Hf6ON [R-3], temperature: 1000, mass of: Hf, mass: 16.0 by Boltzmann equation in r2SCAN, with Hf's mass set to 16 (remark: without scattering by electrons; metallic, and in good metals electrons carry most of the heat; the lattice part leaves out scattering by electrons, so may be too high) -> b-direction κph at 1000 K from the Peierls–Boltzmann equation at the r²SCAN level, with one element assigned a different atomic mass 8.26 W/m·K, c-axis lattice thermal conductivity at 1000 K from the Boltzmann transport equation in r2SCAN with the atomic mass of one element altered 9.74 W/m·K